the reaction Ru(Me-amd)* → Ru* + Me-amd* on Ru(10-11) (Me-amd: N,N'-dimethylacetamidinate) was studied in RPBE//rev-vdW-DF2 (remark: the top lies below the separated reactants or products), where its activation barrier from the adsorbed reactant equals -0.02 eV.